Calculated properties

Crystal	Space group	Functional	Result
intermetallic W₇Ni	I4/mmm	EAM (force field)	modulus of rigidity (Hill average) 137.4 GPa; Hill Young's modulus EH 351.4 GPa; C11 457.5 GPa; C12 163.9 GPa; C13 180.7 GPa; C33 413.1 GPa
InCdTiCl6	P312	GGA-PBEsol	modulus of rigidity (Hill average) 7.21 GPa; Hill Young's modulus EH 19.33 GPa; C11 43.44 GPa; C12 25.80 GPa; C13 14.62 GPa; C33 16.78 GPa
Cs₄HClBr₂	P2/m	vdW-DF-C09	modulus of rigidity (Hill average) 6.26 GPa; Hill Young's modulus EH 16.26 GPa; Poisson's ratio (Voigt–Reuss–Hill average) 0.299; longitudinal sound velocity vl (polycrystalline) 2.433 km/s; transverse elastic wave velocity in the polycrystal 1.304 km/s
Ni12AlSb3	P4/mmm	SevenNet-0 (machine-learned potential)	modulus of rigidity (Hill average) 49.44 GPa; Hill Young's modulus EH 135.5 GPa; C11 228.0 GPa; C12 146.1 GPa; C13 148.2 GPa; C33 227.9 GPa